When Co on Y's site in cubic Y2O3 in Ia-3 (charge +2, spin 3, on the Y site with 6 O at a mean 2.28 Å, about C1 symmetry, nucleus: Co with 4 O at 1.83 to 1.85 Å, part of the defect and with the most spin) is calculated with HSE06 (remark: not checked against measurements; a lower, rearranged state exists; the sign means little, as η is near 1), the quadrupole coupling eQVzz/h of ⁵⁹Co is 38.1 MHz and the field-gradient asymmetry η is 0.98.

When a Co_Al center in alpha-alumina (charge -1, spin 3/2, about C3 symmetry, nucleus: Co with 6 O at 1.97 to 2.14 Å, part of the defect and with the most spin) is calculated with PBEsol on HSE06 geometries (remark: not checked against measurements), the quadrupole coupling eQVzz/h of ⁵⁹Co is 135 MHz.

We ran DD-PBE0 on HSE06 geometries on a Co_Ge center in tetragonal germanium dioxide (charge 0, spin 1/2, about D2h symmetry, nucleus: Co with 6 O at 1.87 Å, part of the defect and with the most spin) (remark: not checked against measurements) and found that its quadrupole coupling eQVzz/h of ⁵⁹Co is -147 MHz.